Calculated properties

Formula	Case	Theory	Remark	Bond strength (BDE, 0 K) [eV]
vapor-phase ZnCl(OAc) splitting into neutral ZnCl and OAc fragments	-	ωB97M-V//ωB97X-D3(BJ)	not checked against measurements	4.43
gas-phase dissociation AlMe(iBu) → Al(iBu) + CH3	-	B2GP-PLYP-D3(BJ)//ωB97X-D3(BJ)	not checked against measurements	1.92
gas-phase dissociation GaMe(nBu) → Ga(nBu) + CH3	-	CCSD(T)//ωB97X-D3(BJ)	not checked against measurements	1.42
the gas-phase dissociation Si(allyl)F3 → Si(allyl)F2 + F	-	CCSD(T)//ωB97X-D3(BJ)	not checked against measurements	6.88
vapor-phase elimination of atomic F from FeF(CO)2 to give Fe(CO)2	-	CCSD(T)//ωB97X-D3(BJ)	not checked against measurements; a ground state's spin is unsure; spin-contaminated	4.90
gas-phase dissociation AcOEt → OAc + C2H5	parent molecule: ethyl acetate	CCSD(T)//ωB97X-D3(BJ)	not checked against measurements	3.82
vapor-phase elimination of atomic Cl from AlCl3(CO) to give AlCl2(CO)	-	CCSD(T)//ωB97X-D3(BJ)	not checked against measurements	5.16
the gas-phase dissociation CF2BrCF2Br → CF2Br + CF2Br	parent molecule: 1,2-dibromotetrafluoroethane	ωB97M-V//ωB97X-D3(BJ)	not checked against measurements	3.79
gas-phase dissociation ZnCl(hmds) → ZnCl + hmds	hmds: bis(trimethylsilyl)amido	B2GP-PLYP-D3(BJ)//ωB97X-D3(BJ)	not checked against measurements	4.05
the gas-phase dissociation Ga(OAc) → Ga + OAc	-	r2SCAN-D4//ωB97X-D3(BJ)	not checked against measurements	4.42
gas-phase dissociation ZnH(vinyl) → ZnH + C2H3	-	B2GP-PLYP-D3(BJ)//ωB97X-D3(BJ)	not checked against measurements	3.45
the gas-phase dissociation WCl3Br2 → WCl3Br + Br	-	ωB97M-V//ωB97X-D3(BJ)	not checked against measurements	1.89